With a search for hops corrected in HSE06 (with a learned potential, which alone relaxed some or all structures), we obtain for silver bismuth sulphide (AgBiS$_{2}$) (C2/c) (ion: Ag, by: vacancy, directions: 1) an Ag vacancy migration barrier along the lowest-energy path (HSE06) of 0.31 eV.